Calculated properties

According to PET-OMAD-S (machine-learned potential), CsCl-type LuHg (space group Pm-3m) (remark: without LO-TO splitting) has a top zone-centre optical mode of 87 cm⁻¹.
At the r2SCAN level, orthorhombic HfSc3Co2 (space group Fmm2) shows an enthalpy of formation of -0.16 eV atom⁻¹.
At the PET-OMat-S (machine-learned potential) level, trigonal In4Al2As3Sb3 (space group P3m1) shows an enthalpy of formation of -0.15 eV atom⁻¹.
According to DD-r2SCANH, orthorhombic Rb2AgF3 (space group Immm) has a calculated energy gap of 6.83 eV.
According to LDA, trigonal Cd6Se3Te2S (space group P31m) has a volume of 28.9 A^3/atom.
According to HSE06, hexagonal Ti3Mo3Ge2Si (space group P-62m) (uniaxially strained by +2% along [0001]) has a lowest optical-branch frequency at the BZ center (negative for an imaginary mode) of 104.7 cm⁻¹.
At the vdW-DF2 level, trigonal MgZn3Se2Te2 (space group P3m1) ((0001)-plane biaxial strain: -3.6%, cell clamped out of plane) (remark: without LO-TO splitting) shows a top zone-centre optical mode of 301 cm⁻¹.
At the HSE06 level, rhombohedral Sn3Te2Se (space group R32) shows a volume of 30.4 A^3/atom.